rubidium zinc mercury fluoride (Rb$_{2}$ZnHgF$_{6}$) in No. 225; r2SCAN (remark: doubtful); harmonic average of the effective mass of holes over crystal directions: 0.965 m₀